crystal  case  method  remark  ΔE_B(Hf 4f7/2) relative to the substrate line [eV]
monoclinic HfO2(001) hydroxylated to 7.6 bridged OH groups/nm²  surface Hf atom (bonded to 6 O, and to Cl of the adsorbate; 1.1 Å below the adsorbate-free surface's top heavy atom) beside intact adsorbed MoO2Cl2, θ = 0.95 nm⁻²  HSE06 ΔSCF on r²SCAN+rVV10 geometries  its lab check passed, but had no case like this; less sure for a transition metal in a compound  -0.06